Simulation summary

| formula | system | functional | remark | log₁₀(P_gas/1 bar) at T = 25 °C | log₁₀(P_gas/1 bar) at T = 100 °C | log₁₀(P_gas/1 bar) at T = 400 °C |
|---|---|---|---|---|---|---|
| one helium atom introduced into the amorphous TaN structure | mean over cells, most stable site half filled in equilibrium with ideal He gas | PBEsol on rescaled r²SCAN geometries | not checked against measurements; a learned potential made the glass | 18.1 | 15.6 | 11.3 |
| one fluorine atom introduced into the amorphous Ir45Ta55 structure | gas-phase F2 in equilibrium with the half-filled most stable site, ideal-gas approximation, mean over simulation cells | r²SCAN | not checked against measurements; a site's energy may be too low, if the glass itself settled; a most stable site has a host atom moved to another place, and a lower one may have been missed; the search's rougher settings may have chosen the wrong site or path; a learned potential made the glass | -87.3 | -68.0 | -33.8 |
| one sulfur atom introduced into the amorphous Ta4N5 structure | over-cell mean, most stable site occupation 0.5 in equilibrium with triplet S2 treated as an ideal gas | RPBE on rescaled r²SCAN geometries | not checked against measurements; a most stable site has a host atom moved to another place, and a lower one may have been missed; a site's energy may be too low, if the glass itself settled; a learned potential made the glass | -35.8 | -26.5 | -10.3 |